Computed values

## a-InGaZnO (In:Ga:Zn = 5:1:3), Zn atom (neighbours O at 1.94, 1.95 and 1.97 Å; H at 1.66 Å; nearest metal Zn at 2.77 Å; 1.66 Å from the defect) at an O vacancy holding two H (charge 0; as two H on metals; the missing O was bonded to 2 In and 2 Zn; nearest metals In at 2.1 Å, Zn at 2.3 Å, In at 2.4 Å, Zn at 2.6 Å and Zn at 3.7 Å)
r2SCAN results
remark: not checked against measurements; a learned potential made the glass; with the core hole its sign may differ
Zn 1s XPS binding energy shift (initial-state approximation) referenced to the mean of all Zn sites in the defect-free film: 0.63 eV
initial-state Zn 1s core-level shift (CLS) from the same atom's binding energy in the pristine structure: 0.75 eV

## a-InGaZnO (In:Ga:Zn = 1:3:2), Zn atom (bonded to 4 O; 3.44 Å from the defect) at an O vacancy holding two H (charge 0; as two H on metals; the missing O was bonded to 2 Ga and 2 Zn; nearest metals Zn at 1.9 Å, Ga at 2.0 Å, Ga at 2.1 Å, Zn at 2.4 Å and Zn at 3.4 Å)
r2SCAN results
remark: not checked against measurements; a learned potential made the glass; with the core hole its sign may differ
Zn 1s XPS binding energy shift (initial-state approximation) referenced to the mean of all Zn sites in the defect-free film: 0.27 eV
initial-state Zn 1s core-level shift (CLS) from the same atom's binding energy in the pristine structure: 0.08 eV

## a-InGaZnO (In:Ga:Zn = 3:1:1), Zn atom (bonded to 4 O; 3.41 Å from the defect) at an O vacancy (charge +2; the missing O was bonded to 2 In and 1 Ga; nearest metals Ga at 2.1 Å, In at 2.2 Å, In at 2.3 Å, In at 3.1 Å and Zn at 3.4 Å)
r2SCAN results
remark: not checked against measurements; a learned potential made the glass; without the cell's charged background, about 0.2 eV higher per unit of positive charge; with the core hole its sign may differ
Zn 1s XPS binding energy shift (initial-state approximation) referenced to the mean of all Zn sites in the defect-free film: 0.24 eV
initial-state Zn 1s core-level shift (CLS) from the same atom's binding energy in the pristine structure: -0.09 eV

## indium zinc oxide (amorphous, 1 In per 1 Zn), Zn atom (bonded to 4 O; 3.99 Å from the defect) at an O vacancy (charge +2; the missing O was bonded to 2 In and 2 Zn; nearest metals In at 2.2 Å, Zn at 2.3 Å, Zn at 2.5 Å, In at 2.7 Å and Zn at 2.9 Å)
r2SCAN results
remark: not checked against measurements; a learned potential made the glass; includes a lasting rearrangement of the glass; without the cell's charged background, about 0.2 eV higher per unit of positive charge; with the core hole its sign may differ
Zn 1s XPS binding energy shift (initial-state approximation) referenced to the mean of all Zn sites in the defect-free film: 0.17 eV
initial-state Zn 1s core-level shift (CLS) from the same atom's binding energy in the pristine structure: 0.08 eV

## indium zinc oxide (amorphous, 1 In per 5 Zn), Zn atom (bonded to 5 O; to 4 O without the defect; 2.96 Å from the defect) at an O vacancy with one H 4.0 Å away (charge -1; as H on metal; the missing O was bonded to 4 Zn; the metals nearest to the vacant site are In at 1.9 Å, Zn at 2.0 Å, Zn at 2.0 Å, Zn at 2.0 Å and In at 3.2 Å)
r2SCAN results
remark: not checked against measurements; a learned potential made the glass; it may ionize in a larger cell; metals trap two of the electrons, and in HSE06 such forms are almost never as stable as charge +1; without the cell's charged background, about 0.2 eV higher per unit of positive charge; with the core hole its sign may differ
Zn 1s XPS binding energy shift (initial-state approximation) referenced to the mean of all Zn sites in the defect-free film: -0.12 eV
initial-state Zn 1s core-level shift (CLS) from the same atom's binding energy in the pristine structure: -0.24 eV

## gallium zinc oxide (amorphous, 1 Ga per 2 Zn), Zn atom (bonded to 4 O; 1.91 Å from the defect) at an O vacancy (charge 0; the missing O was bonded to 4 Zn; nearest metals Zn at 1.5 Å, Zn at 1.6 Å, Zn at 1.9 Å, Zn at 2.2 Å and Zn at 3.1 Å)
r2SCAN results
remark: not checked against measurements; a learned potential made the glass; with the core hole its sign may differ
Zn 1s XPS binding energy shift (initial-state approximation) referenced to the mean of all Zn sites in the defect-free film: 0.56 eV
initial-state Zn 1s core-level shift (CLS) from the same atom's binding energy in the pristine structure: 0.78 eV

## gallium zinc oxide (amorphous, 1 Ga per 5 Zn), Zn atom (bonded to 4 O; 3.00 Å from the defect) at an O vacancy (charge 0; the missing O was bonded to 2 Ga and 1 Zn; nearest metals Ga at 1.5 Å, Ga at 1.5 Å, Zn at 2.1 Å, Zn at 3.0 Å and Zn at 3.4 Å)
r2SCAN results
remark: not checked against measurements; a learned potential made the glass; with the core hole its sign may differ
Zn 1s XPS binding energy shift (initial-state approximation) referenced to the mean of all Zn sites in the defect-free film: 0.57 eV
initial-state Zn 1s core-level shift (CLS) from the same atom's binding energy in the pristine structure: 0.13 eV

## indium zinc oxide (amorphous, 5 In per 1 Zn), Zn atom (neighbours O at 1.91, 1.97, 1.97 and 2.01 Å; nearest metal In at 3.01 Å), quenched sample no. 5, free of defects
r2SCAN results
remark: not checked against measurements; a learned potential made the glass
Zn 1s XPS binding energy shift (initial-state approximation) referenced to the mean of all Zn sites in the defect-free film: -0.12 eV

## gallium zinc oxide (amorphous, 1 Ga per 1 Zn), Zn atom (bonded to 3 O; to 4 O without the defect; 1.84 Å from the defect) at an O vacancy with one H 3.9 Å away (charge -1; as H on metal; the missing O was bonded to 3 Ga; the metals nearest to the vacant site are Ga at 1.3 Å, Ga at 1.5 Å, Zn at 1.8 Å, Zn at 3.2 Å and Zn at 3.3 Å)
r2SCAN results
remark: not checked against measurements; a learned potential made the glass; metals trap two of the electrons; without the cell's charged background, about 0.2 eV higher per unit of positive charge; with the core hole its sign may differ
Zn 1s XPS binding energy shift (initial-state approximation) referenced to the mean of all Zn sites in the defect-free film: 0.77 eV
initial-state Zn 1s core-level shift (CLS) from the same atom's binding energy in the pristine structure: 0.95 eV

## melt-quenched amorphous InGaZnO4 (quench rate 3 K/ps), Zn atom (bonded to 3 O; 2.45 Å from the defect) at interstitial H (charge -1; as a hydroxyl; nearest metals Zn at 2.5 Å, In at 2.5 Å, Zn at 2.5 Å, In at 2.6 Å and Zn at 2.6 Å)
r2SCAN results
remark: not checked against measurements; a learned potential made the glass; it may ionize in a larger cell; metals trap two of the electrons, and in HSE06 such forms are almost never as stable as charge +1; includes a lasting rearrangement of the glass; without the cell's charged background, about 0.2 eV higher per unit of positive charge; with the core hole its sign may differ
Zn 1s XPS binding energy shift (initial-state approximation) referenced to the mean of all Zn sites in the defect-free film: 0.29 eV
initial-state Zn 1s core-level shift (CLS) from the same atom's binding energy in the pristine structure: -0.50 eV

## a-InGaZnO (In:Ga:Zn = 5:1:6), Zn atom (bonded to 4 O; 2.46 Å from the defect) at interstitial H (charge -1; as a hydroxyl; nearest metals Zn at 2.5 Å, Zn at 2.6 Å, Ga at 2.7 Å, In at 2.7 Å and In at 2.8 Å)
r2SCAN results
remark: not checked against measurements; a learned potential made the glass; it may ionize in a larger cell; metals trap two of the electrons, and in HSE06 such forms are almost never as stable as charge +1; includes a lasting rearrangement of the glass; without the cell's charged background, about 0.2 eV higher per unit of positive charge; with the core hole its sign may differ
Zn 1s XPS binding energy shift (initial-state approximation) referenced to the mean of all Zn sites in the defect-free film: 0.12 eV
initial-state Zn 1s core-level shift (CLS) from the same atom's binding energy in the pristine structure: 0.13 eV

## a-InGaZnO (In:Ga:Zn = 1:3:6), Zn atom (bonded to 4 O; 1.82 Å from the defect) at an O vacancy (charge +2; the missing O was bonded to 1 Ga and 2 Zn; nearest metals Zn at 1.8 Å, Ga at 2.4 Å, Zn at 2.5 Å, Zn at 2.7 Å and Ga at 2.8 Å)
r2SCAN results
remark: not checked against measurements; a learned potential made the glass; includes a lasting rearrangement of the glass; without the cell's charged background, about 0.2 eV higher per unit of positive charge; with the core hole its sign may differ
Zn 1s XPS binding energy shift (initial-state approximation) referenced to the mean of all Zn sites in the defect-free film: 0.80 eV
initial-state Zn 1s core-level shift (CLS) from the same atom's binding energy in the pristine structure: 0.20 eV